1. Sr$_8$Bi$_3$SbTe$_2$ (C2), neutral tellurium vacancy (V$_\text{Te}$), Te-rich limit: r2SCAN+rVV10 ΔE$_f$ 4.57 eV
2. Co$_2$O(PO$_4$) (I4$_1$/amd): r²SCAN average volume per atom 10.7 Å^3/atom
3. SbAsTe3 (P31c): r2SCAN+rVV10 E$_{exfol}$ 16.3 meV/Å^2
4. BaCaSi (P4/nmm): r2SCAN+rVV10 magnetization M 0.00 μB per atom
5. orthorhombic perovskite SrRhO$_3$: r²SCAN magnetization M 0.20 μB per atom
6. Cd$_5$Ga$_6$O$_{14}$ (Cmc2$_1$): r²SCAN magnetization M 0.00 μB per atom
7. AgNi$_4$O$_8$ (I4/m): r²SCAN maximum local magnetic moment 0.32 μ_B, magnetisation μ$_{0M}$ 0.09 T, absolute DOS spin polarization at E$_F$ 100 %, energy of the lowest non-ferromagnetic order relative to the ferromagnetic state 10 meV per magnetic atom
8. Sn$_4$SF$_6$ (R3), hydrogen at an interstitial site (H$_\text{i}$): r2SCAN+rVV10, against HSE06's band edges min(E$_T$ − E$_V$, E$_C$ − E$_T$) for the deepest defect level 1.53 eV, donor ionization energy ΔE$_D$ from the conduction band edge 1.53 eV, acceptor level position above E$_v$ 1.70 eV, formation energy of interstitial H⁺ with the Fermi level at the valence band maximum -0.21 eV
9. C$_2$H$_6$ON$_2$ (P2$_1$/c): r2SCAN+rVV10 self-trapped hole (STH) level above E$_v$ 1.30 eV, E$_{ST}$(h⁺) 0.52 eV
10. CsScS$_2$ (C2/c): r²SCAN average volume per atom 32.6 Å^3/atom
11. (100)-oriented Mg$_2$HfSn$_2$Se$_8$ surface (P2$_1$): r2SCAN+rVV10 γ$_{surf}$ 0.38 J/m²
12. NiRu3Sb8 (P2/m): r²SCAN formation energy per atom -0.24 eV atom⁻¹